Computed values

1. SiMe3Cl adsorbed on Pt(111), with a quarter layer of O in fcc hollows (2×2), 0.94 intact molecules per nm²: r2SCAN+rVV10 (remark: at best metastable, as a reacted form is lower in r2SCAN+rVV10) shortest Cl(adsorbate)-Pt(surface) bond length 2.62 Å, largest change in Si–Cl bond distance upon adsorption 0.056 Å